Calculated properties

| crystal | space group | case | method | remark | result | experiment |
|---|---|---|---|---|---|---|
| ordered Hf$_{0.25}$Ti$_{0.75}$N | R$\bar{3}$m | $\mathrm{N_{i}}^{0}$, periodic cell with 32 atoms | r²SCAN | - | average DOS within approximately ±0.4 eV of the Fermi level 0.359 states/eV per atom | - |
| HfSSe | P3m1 | sheet, 1 layer | PBE+D3(BJ) | - | conduction band minimum below the vacuum level 4.97 eV | - |
| BAs | P6$_3$/mmc | sheet, 1 monolayer | HSE06 | - | calculated bandgap energy 1.19 eV | bulk BAs (F-43m): band gap = 1.8 eV (approximate value) |
| r-BN | R3m | sheet, 2 layers thick | HSE06 | doubtful | ionization potential (IP) 6.68 eV | - |
| CoCu$_3$ | Pm$\bar{3}$m | - | PBE | doubtful: it includes the strain energy of another functional's geometry | E$_{form}$ 0.21 eV atom⁻¹ | - |
| RbKCu6S4 | Cm | - | PBEsol | - | electron effective mass 0.22 m_e | - |
| PbCdTe$_2$ | R3m | sheet, 1 monolayer | HSE06@PBE | doubtful: the k-mesh, or the interpolation on it, may be too coarse | ionization potential (IP) 5.91 eV | - |
| monoclinic WVS₄ | C2/m, monoclinic | nanosheet, 1-layer | r2SCAN+D3(BJ)-ATM | - | E$_{form}$ -0.96 eV atom⁻¹ | - |
| ScInAlN$_3$ | P3m1 | (11$\bar{2}$0) surface, t$_{film}$ = 7.8 Å | PBEsol | - | ionization potential (IP) 4.11 eV | - |
| PtNiAl$_3$ | P3m1 | (11$\bar{2}$0) surface, t$_{film}$ = 6.2 Å | LDA | doubtful: it includes the strain energy of another functional's geometry | surface energy γ 1.76 J/m^2 | - |
| α-W | - | (111) surface, t$_{film}$ = 10.1 Å | RPBE | - | WF 4.03 eV | work function = 4.6 eV ((111) face, clean substrate before CO adsorption) |
| LaYO$_3$ | P3m1 | (11$\bar{2}$0) surface, t$_{film}$ = 5.7 Å | PBEsol | - | calculated E$_g$ (direct) 2.838 eV | - |
| ordered Ta$_{0.5}$Nb$_{0.5}$N | P$\bar{6}$ | $\mathrm{V_{Ta}}^{0}$ (3-fold site), supercell size: 36 atoms, reference: pure elements | PBEsol | - | ΔE$_f$ 4.94 eV | - |
| ordered PbS$_{0.8}$Se$_{0.2}$ | I4/mmm | (110) surface, t$_{film}$ = 8.8 Å | r²SCAN | - | ionization potential (IP) 4.38 eV | - |
| Au$_3$In | Pmmn | (100) surface, t$_{film}$ = 4.7 Å | PBE | - | WF 4.75 eV | - |
| alpha-ZrSi | Pnma | (001) surface, t$_{film}$ = 10.6 Å | r²SCAN | - | WF 3.88 eV | - |
| In2SeS | R3m | - | PET-OMAD-S+D3(BJ) (machine-learned potential) | - | volume per atom 25.9 Å³/atom | - |
| tetragonal BiOBr | - | $\mathrm{H_{i}}^{0}$, supercell size: 24 atoms, reference: pure elements | PET-OMat-S+D3(BJ) (machine-learned potential) | - | ΔE$_f$ 1.17 eV | - |
| B20 PtAl | - | - | PBEsol | - | volume per atom 14.4 Å³/atom | - |
| BSb | F$\bar{4}$3m | (110) surface, t$_{film}$ = 3.7 Å | HSEsol | - | conduction band minimum below the vacuum level 3.90 eV | - |
| ZrO$_2$ | P4$_2$/nmc | (100) surface, t$_{film}$ = 5.4 Å | HSE06@PBE | - | conduction band minimum below the vacuum level 1.63 eV | ZrO2 (phase not stated): electron affinity = 2.07 eV |
| Co$_2$Al$_3$ | C2/m | (100) surface, t$_{film}$ = 11.1 Å | r²SCAN | - | average DOS within approximately ±0.2 eV of the Fermi level 0.517 states/eV per atom | - |
| CuPt-ordered Ga$_{0.5}$Al$_{0.5}$As | R3m | $\mathrm{Sn_{Ga}}$, substitution level 1/7 | r²SCAN | - | a-axis lattice constant 4.039 Å; c-axis lattice parameter 19.89 Å; average bond length at the dopant site (4 nearest neighbors) 2.647 Å; relative change in mean atomic volume 2.667 % | - |
| L10 NiCu | - | (101) surface, t$_{film}$ = 12.0 Å | PBE | - | WF 4.99 eV | - |